DFT results

Calculations on L12 TiZn3 with optB88-vdW//rev-vdW-DF2 (remark: not checked against measurements) yield a Gibbs formation energy at 200 °C, harmonic phonons of -0.177 eV/atom, a Gibbs formation energy at 300 °C, harmonic phonons of -0.171 eV/atom and a Gibbs formation energy at 400 °C, harmonic phonons of -0.165 eV/atom. With r2SCAN+rVV10//rev-vdW-DF2, we obtain for pyrite-type PtP2 (Pa-3) (remark: not checked against measurements) a harmonic Gibbs free energy of formation at 200 °C from solid Pt and black phosphorus of -0.755 eV/atom, a harmonic Gibbs free energy of formation at 300 °C from solid Pt and black phosphorus of -0.747 eV/atom and a harmonic Gibbs free energy of formation at 400 °C from solid Pt and black phosphorus of -0.738 eV/atom. Calculations on CoB (Pnma) with rev-vdW-DF2 (remark: not checked against measurements) yield a Gibbs formation energy at 200 °C, harmonic phonons of -0.408 eV/atom, a Gibbs formation energy at 300 °C, harmonic phonons of -0.407 eV/atom and a Gibbs formation energy at 400 °C, harmonic phonons of -0.407 eV/atom. Calculations on beta-ZrSi (Cmcm) with RPBE//rev-vdW-DF2 (remark: not checked against measurements) yield a Gibbs formation energy at 200 °C, harmonic phonons of -0.892 eV/atom, a Gibbs formation energy at 300 °C, harmonic phonons of -0.886 eV/atom and a Gibbs formation energy at 400 °C, harmonic phonons of -0.881 eV/atom. Calculations on Ni3Al4 (Ia-3d) with optB88-vdW//rev-vdW-DF2 (remark: not checked against measurements) yield a Gibbs formation energy at 200 °C, harmonic phonons of -0.628 eV/atom, a Gibbs formation energy at 300 °C, harmonic phonons of -0.624 eV/atom and a Gibbs formation energy at 400 °C, harmonic phonons of -0.621 eV/atom. Calculations on TaCl4 (C2/m) with RPBE//rev-vdW-DF2 (remark: not checked against measurements) yield a Gibbs free energy of formation at 200 °C from solid Ta and Cl2 gas at 1 bar (harmonic approximation) of -0.898 eV/atom, a Gibbs free energy of formation at 300 °C from solid Ta and Cl2 gas at 1 bar (harmonic approximation) of -0.833 eV/atom and a Gibbs free energy of formation at 400 °C from solid Ta and Cl2 gas at 1 bar (harmonic approximation) of -0.770 eV/atom. With RPBE//rev-vdW-DF2, we obtain for Zr3O (R-3c) (remark: not checked against measurements) a Gibbs free energy of formation at 200 °C from solid Zr and O2 gas at 1 bar (harmonic approximation) of -1.151 eV/atom, a Gibbs free energy of formation at 300 °C from solid Zr and O2 gas at 1 bar (harmonic approximation) of -1.123 eV/atom and a Gibbs free energy of formation at 400 °C from solid Zr and O2 gas at 1 bar (harmonic approximation) of -1.095 eV/atom. Calculations on RuP3 (P-1) with optB88-vdW//rev-vdW-DF2 (remark: not checked against measurements) yield a harmonic Gibbs free energy of formation at 200 °C from solid Ru and black phosphorus of -0.485 eV/atom, a harmonic Gibbs free energy of formation at 300 °C from solid Ru and black phosphorus of -0.478 eV/atom and a harmonic Gibbs free energy of formation at 400 °C from solid Ru and black phosphorus of -0.472 eV/atom. Calculations on CoP (Pnma) with optB88-vdW//rev-vdW-DF2 (remark: not checked against measurements) yield a harmonic Gibbs free energy of formation at 200 °C from solid Co and black phosphorus of -0.530 eV/atom, a harmonic Gibbs free energy of formation at 300 °C from solid Co and black phosphorus of -0.526 eV/atom and a harmonic Gibbs free energy of formation at 400 °C from solid Co and black phosphorus of -0.523 eV/atom. With RPBE//rev-vdW-DF2, we obtain for Pd2B (Pnnm) (remark: not checked against measurements; counts from a falsely ferromagnetic state of an element) a Gibbs formation energy at 200 °C, harmonic phonons of -0.302 eV/atom, a Gibbs formation energy at 300 °C, harmonic phonons of -0.305 eV/atom and a Gibbs formation energy at 400 °C, harmonic phonons of -0.309 eV/atom. With optB88-vdW//rev-vdW-DF2, we obtain for MoBr4 (C2/m) (remark: not checked against measurements; open d shells are described poorly without a U) a Gibbs free energy of formation at 200 °C from solid Mo and Br2 gas at 1 bar (harmonic approximation) of -0.524 eV/atom, a Gibbs free energy of formation at 300 °C from solid Mo and Br2 gas at 1 bar (harmonic approximation) of -0.460 eV/atom and a Gibbs free energy of formation at 400 °C from solid Mo and Br2 gas at 1 bar (harmonic approximation) of -0.397 eV/atom. With r2SCAN+rVV10//rev-vdW-DF2, we obtain for ε-TiO (remark: not checked against measurements) a Gibbs free energy of formation at 200 °C from solid Ti and O2 gas at 1 bar (harmonic approximation) of -2.617 eV/atom, a Gibbs free energy of formation at 300 °C from solid Ti and O2 gas at 1 bar (harmonic approximation) of -2.564 eV/atom and a Gibbs free energy of formation at 400 °C from solid Ti and O2 gas at 1 bar (harmonic approximation) of -2.512 eV/atom. With RPBE//rev-vdW-DF2, we obtain for RhZn13 (C2/m) (remark: not checked against measurements) a Gibbs formation energy at 200 °C, harmonic phonons of -0.119 eV/atom, a Gibbs formation energy at 300 °C, harmonic phonons of -0.118 eV/atom and a Gibbs formation energy at 400 °C, harmonic phonons of -0.117 eV/atom. With RPBE//rev-vdW-DF2, we obtain for Pt3O4 (Pm-3n) (remark: not checked against measurements; open d shells are described poorly without a U) a Gibbs free energy of formation at 200 °C from solid Pt and O2 gas at 1 bar (harmonic approximation) of -0.023 eV/atom, a Gibbs free energy of formation at 300 °C from solid Pt and O2 gas at 1 bar (harmonic approximation) of 0.031 eV/atom and a Gibbs free energy of formation at 400 °C from solid Pt and O2 gas at 1 bar (harmonic approximation) of 0.083 eV/atom. Calculations on AlI3 (P2_1/c) with r2SCAN+rVV10//rev-vdW-DF2 (remark: not checked against measurements) yield a Gibbs free energy of formation at 200 °C from solid Al and I2 gas at 1 bar (harmonic approximation) of -0.756 eV/atom, a Gibbs free energy of formation at 300 °C from solid Al and I2 gas at 1 bar (harmonic approximation) of -0.702 eV/atom and a Gibbs free energy of formation at 400 °C from solid Al and I2 gas at 1 bar (harmonic approximation) of -0.649 eV/atom. With optB88-vdW//rev-vdW-DF2, we obtain for cubic Ni4N (remark: not checked against measurements) a Gibbs free energy of formation at 200 °C from solid Ni and N2 gas at 1 bar (harmonic approximation) of 0.101 eV/atom, a Gibbs free energy of formation at 300 °C from solid Ni and N2 gas at 1 bar (harmonic approximation) of 0.111 eV/atom and a Gibbs free energy of formation at 400 °C from solid Ni and N2 gas at 1 bar (harmonic approximation) of 0.120 eV/atom.